At the r²SCAN ΔSCF on r²SCAN+rVV10 geometries level, a Ga atom (bonded to Cl, and to O of the surface) of intact adsorbed GaCl on hydroxylated α-Al2O3(0001), with 15.3 bridging OH per nm² (coverage 0.73 per nm²) (remark: not checked against measurements; partly dissociated, with a bond stretched by over 18%) shows a Ga 2p3/2 binding energy shift relative to Ga bonded to Cl in gas-phase GaCl of -3.74 eV, an initial-state component of the Ga 2p3/2 binding energy shift with respect to Ga bound to Cl in gaseous GaCl of -2.37 eV and an electronic relaxation part of the gallium 2p3/2 XPS shift, referenced to Ga attached to Cl in GaCl vapour of -1.37 eV.

According to PBEsol ΔSCF on r²SCAN+rVV10 geometries, a surface Ga atom (bonded to 5 O; 4.4 Å below the adsorbate-free surface's top heavy atom) beside reacted H2S (split into SH (on Zn) and H (on O)) on am-InGaZnO4 with a surface OH concentration of 6.9 per nm² (surface concentration Γ = 0.86 nm⁻²) (remark: its lab check passed, but had no case like this; one small patch, and a learned potential made the glass; the surface is metastable, as it has a lower form; other products may be lower) has a XPS chemical shift of Ga 2p3/2 from the substrate component of 0.13 eV.

According to PBEsol ΔSCF on r²SCAN+rVV10 geometries, a surface Ga atom (bonded to 3 N; 0.3 Å below the surface's top heavy atom; one of 6 alike) of bare (10-10) face of GaN (remark: its lab check passed, but had no case like this) has a XPS chemical shift of Ga 2p3/2 from the substrate component of 0.62 eV.

According to HSE06 ΔSCF on r²SCAN+rVV10 geometries, a surface Ga atom (bonded to 3 As, and to Cl of the adsorbate; 0.2 Å below the adsorbate-free surface's top heavy atom) beside reacted SiCl4 (split into Cl3Si (on As) and Cl (on Ga)) on bare (110) face of GaAs (surface concentration Γ = 0.74 nm⁻²) (remark: its lab check passed, but had no case like this; other products may be lower) has a XPS chemical shift of Ga 2p3/2 from the substrate component of 0.19 eV.

According to RPBE ΔSCF on r²SCAN+rVV10 geometries, a Ga atom (bonded to 3 C, and to 3 Cu of the surface) of intact adsorbed GaEt3 on adsorbate-free Cu (111) facet (surface concentration Γ = 1.14 nm⁻²) (remark: not checked against measurements) has a core-level Ga 2p3/2 binding-energy shift (relative to Ga bonded to 3 C in gaseous GaEt3, after adding the adsorbate-free surface's work function) of -2.46 eV.

At the PBEsol ΔSCF on r²SCAN+rVV10 geometries level, a Ga atom (bonded to 3 C, and to O of the surface) of intact adsorbed GaEt3 on Mo(110) with half a monolayer of O adsorbed at three-fold hollows in a (2×1) pattern (surface concentration Γ = 0.89 nm⁻²) (remark: not checked against measurements; at best metastable, as a reacted form is lower) shows a core-level Ga 2p3/2 binding-energy shift (relative to Ga bonded to 3 C in gaseous GaEt3, after adding the adsorbate-free surface's work function) of -1.81 eV.

At the PBEsol ΔSCF on r²SCAN+rVV10 geometries level, a surface Ga atom (bonded to 5 O, and to O of the adsorbate; 1.8 Å below the adsorbate-free surface's top heavy atom) beside the adsorbed product of the step O-H* + MoO2Cl2 → O-MoO2Cl* + HCl on hydroxylated β-Ga2O3(010) surface with 5.8 terminal and 5.8 bridging OH groups per nm² (surface concentration Γ = 0.73 nm⁻²) (remark: its lab check passed, but had no case like this; the product may have lower forms) shows a XPS chemical shift of Ga 2p3/2 from the substrate component of 0.02 eV.

According to PBEsol ΔSCF on r²SCAN+rVV10 geometries, a Ga atom (in C2H5Ga; bonded to C, and to O and 2 Ir of the surface) of reacted GaEt3 (split into C2H5Ga (on Ir and O), C2H5 (on O) and C2H5 (on Ir)) on p(2×2)-O/Ir(111) (0.25 ML, fcc hollow) (surface concentration Γ = 0.98 nm⁻²) (remark: not checked against measurements; other products may be lower) has a core-level Ga 2p3/2 binding-energy shift (relative to Ga bonded to 3 C in gaseous GaEt3, after adding the adsorbate-free surface's work function) of -0.87 eV.

According to HSE06 ΔSCF on r²SCAN+rVV10 geometries, a Ga atom (bonded to 3 C, and to O of the surface) of intact adsorbed GaMe3 on bare monoclinic HfO2(-111) (coverage 0.76 per nm²) (remark: not checked against measurements) has a ΔBE(Ga 2p3/2) relative to Ga bonded to 3 C in GaMe3(g) of -1.81 eV.